Simulation summary

Within DFT-HSE06, Pd7Co [#139] (remark: not the ground state) is found to have a net magnetic moment μ of 0.22 μ_B/atom.